Computed values

InGaZnO4 in the amorphous phase, O atom (neighbours In at 2.08 Å (which has 5 O), In at 2.11 Å (5 O), In at 2.14 Å (6 O)), non-defective cell, melt-quench realization 4, spectrum broadened by 1 eV, photon energies calibrated using the experimental ZnO peak; r²SCAN with a full core hole (remark: not checked against measurements; a learned potential made the glass); O K-edge absorption cross section at the 1st of 4 peaks 0.85 Mb; O K-edge absorption cross section at the 2nd of 4 peaks 0.70 Mb; maximum cross-section of the 3rd of 4 peaks in the O K-edge absorption spectrum 0.83 Mb; σ_abs at the 4th of 4 O K-edge maxima 0.36 Mb